Density, by material and method

### YbAG (Yb3Al5O12)
| source | value | notes |
|---|---|---|
| HSE06+D3 | 6.8 g/cm³ | calculated |
| HSE06 hybrid DFT | 6.64 g/cm³ | calculated |
| r2SCAN meta-GGA | 6.64 g/cm³ | calculated |
| experiment | 6.62 g/cm³ | garnet |

### Sb2O3 (Pccn)
| source | value | notes |
|---|---|---|
| HSE06+D3 | 6.14 g/cm³ | calculated |
| r²SCAN+rVV10 | 5.94 g/cm³ | calculated |
| DFT (PBE) | 5.22 g/cm³ | calculated |
| HSE06 hybrid DFT | 5.42 g/cm³ | calculated |
| r²SCAN+U+rVV10 | 5.94 g/cm³ | calculated |
| r2SCAN meta-GGA | 5.66 g/cm³ | calculated |
| DFT (PBEsol) | 5.947 g/cm³ | calculated |
| rev-vdW-DF2 | 5.864 g/cm³ | calculated |
| experiment | 5.67 g/cm³ | orthorhombic (valentinite), 298 K |
| experiment | 5.76 g/cm³ | valentinite, printed as specific gravity |
| experiment | 5.8292 g/cm³ | valentinite, orthorhombic, X-ray |

### octahydridosilsesquioxane (Si2O3H2) (R-3)
| source | value | notes |
|---|---|---|
| HSE06+D3 | 1.961 g/cm³ | calculated |
| experiment | 1.88 g/cm³ | 293 K |

### Ba7Al13 (P-3m1)
| source | value | notes |
|---|---|---|
| r2SCAN meta-GGA | 3.99 g/cm³ | calculated |
| experiment | 3.87 g/cm³ | single crystal, measured density |

### magnetoplumbite-type PbAl12O19
| source | value | notes |
|---|---|---|
| r2SCAN meta-GGA | 4.68 g/cm³ | calculated |
| experiment | 4590 kg/m³, or 4.59 g/cm³ | - |

### AlB2 (P6/mmm)
| source | value | notes |
|---|---|---|
| DFT (PBEsol) | 3.177 g/cm³ | calculated |
| DFT (PBE) | 3.13 g/cm³ | calculated |
| r2SCAN meta-GGA | 3.182 g/cm³ | calculated |
| r²SCAN+rVV10 | 3.19 g/cm³ | calculated |
| experiment | 3.16 g/cm³ | - |
| experiment | 3.15 g/cm³ | X-ray |
| experiment | 3.17 g/cm³ | theoretical density |
| experiment | 3.1 g/cm³ | hexagonal |

### Zr3AlC2 MAX phase
| source | value | notes |
|---|---|---|
| DFT (PBEsol) | 5.75 g/cm³ | calculated |
| r²SCAN+rVV10 | 5.65 g/cm³ | calculated |
| DFT (PBE) | 5.603 g/cm³ | calculated |
| r2SCAN meta-GGA | 5.61 g/cm³ | calculated |
| experiment | 5.77 g/cm³ | theoretical density from lattice parameters |

### H3Cu2O3Cl (R-3m)
| source | value | notes |
|---|---|---|
| r2SCAN meta-GGA | 3.753 g/cm³ | calculated |
| experiment | 3.74 g/cm³ | paratacamite |
| experiment | 3.75 g/cm³ | paratacamite, calculated from X-ray cell |

### RbIO4 (I41/a)
| source | value | notes |
|---|---|---|
| DFT (PBE) | 3.69 g/cm³ | calculated |
| rev-vdW-DF2 | 4.02 g/cm³ | calculated |
| HSE06 hybrid DFT | 3.873 g/cm³ | calculated |
| PBE0 | 3.86 g/cm³ | calculated |
| r²SCAN+rVV10 | 4.17 g/cm³ | calculated |
| r2SCAN meta-GGA | 4.02 g/cm³ | calculated |
| experiment | 3.918 g/cm³ | tetragonal H0_4 |
| experiment | 3.92 g/cm³ | - |

### K2CuP4O12 (Cc)
| source | value | notes |
|---|---|---|
| r²SCAN+U | 2.93 g/cm³ | calculated |
| r2SCAN meta-GGA | 2.92 g/cm³ | calculated |
| experiment | 2.91 g/cm³ | single crystal, X-ray diffraction |

### Th3N4 (R-3m)
| source | value | notes |
|---|---|---|
| r2SCAN meta-GGA | 10.5 g/cm³ | calculated |
| DFT (PBEsol) | 10.82 g/cm³ | calculated |
| HSE06+D3 | 10.97 g/cm³ | calculated |
| HSE06 hybrid DFT | 10.63 g/cm³ | calculated |
| r²SCAN+rVV10 | 10.6 g/cm³ | calculated |
| DFT (PBE) | 10.47 g/cm³ | calculated |
| r²SCANh | 10.53 g/cm³ | calculated |
| experiment | 10.5 g/cm³ | α |

### Ta3AlC2 MAX phase
| source | value | notes |
|---|---|---|
| r2SCAN meta-GGA | 12.45 g/cm³ | calculated |
| r²SCAN+rVV10 | 12.52 g/cm³ | calculated |
| rev-vdW-DF2 | 12.43 g/cm³ | calculated |
| DFT-LDA | 12.76 g/cm³ | calculated |
| DFT (PBEsol) | 12.58 g/cm³ | calculated |
| DFT (PBE) | 12.28 g/cm³ | calculated |
| experiment | 12.2 g/cm³ | theoretical density from lattice parameters |